Crystal	Symmetry	System	Functional	Remark	Result
HfZrO4	Pc	La on Hf's site next to Mg on Hf's site, an ordered alloy	HSE06	the host may rearrange around La_Hf–Mg_Hf(+2); another spin is within 0.1 eV	magnetic moment (q = +2) 3 μ_B
zincblende gallium(III) phosphide	F-43m, no. 216	vacancy–O complex (V_P–O_P)	HSE06	O_P–v_P(-1) can rearrange into a lower defect; the host may rearrange around O_P–v_P(-1); O_P–v_P(-2) can rearrange into a lower defect; O_P–v_P can rearrange into a lower defect	E(2-/-) - E_VBM 1.99 eV; E_CBM - E(2-/-) 0.25 eV
YbMg2Sb2	P-3m1, no. 164	(10-11) slab, terminated by Mg over Sb	r²SCAN+rVV10	-	E_vac − EF 2.95 eV
Ag2BeSiSe4	I-4, no. 82	Ag vacancy (V_Ag), Wyckoff 2c, x = 0, y = 0.5, z = 0.25	DD-RSH-CAM	-	acceptor ionization energy (-/0) 0.09 eV; E_CBM - E(-/0) 2.81 eV
SrAlNbO5	C2/c, no. 15	(001) slab, terminated by half a layer of SrAlO over O, from the bulk band edges	r²SCAN	-	ionization potential (IP) 6.45 eV
3R-molybdenum sulfoselenide	R3m, no. 160	S vacancy (V_S), under the most favorable growth conditions for the defect	r²SCAN+rVV10 with HSE06 band edges	-	defect formation energy at mid-gap 1.78 eV
ZrNi2P2	I4/mmm, no. 139	(001) slab, terminated by half a layer of Zr over P	r²SCAN	-	E_surf 1.16 J/m^2
Sc3IrGa2	P4/mmm, no. 123	(001) slab, terminated by Sc over Ir	r²SCAN	-	E_vac − EF 3.26 eV
alpha-zinc metaphosphate	C2/c, no. 15	(110) slab, terminated by O over P, from the bulk band edges	HSE06	-	ionization potential (IP) 11.50 eV
Ba2WO3F4	Cc, no. 9	O interstitial (O_i), under the most favorable growth conditions for the defect	r²SCAN with HSE06 band edges	-	defect formation energy at mid-gap 2.27 eV
HfSe1.125S1.875	P21/m, no. 11	random alloy	r²SCAN+rVV10	-	cell volume per atom 21.8 Å3/atom
Ba2VN3	Cmce, no. 64	vanadium interstitial	r²SCAN with HSE06 band edges	further charges may be stable	number of unpaired electrons in the +5 charge state 0.00; number of unpaired electrons in the +2 charge state 3